First-principles data

Crystal, Space group, System, Theory, Mean nearest-neighbour distance [Å], Film thickness (nucleus to nucleus) [Å], Shortest interatomic distance [Å]
orthorhombic NaO4Cl(001) slab, Cmcm, film thickness 10.7 Å, GGA-PBEsol, 1.608, 9.513, 1.444
ordered GaAs0.5Sb0.5(11-20) slab, P3m1, film thickness 8.5 Å, GGA-PBE, 2.522, 7.191, 2.452